Calculated properties

- Y2Sc3InN6 [Pm]: GGA-PBE Sc–neighbour distance averaged over the 5 closest atoms 2.233 Å, In–neighbour distance averaged over the 5 closest atoms 2.286 Å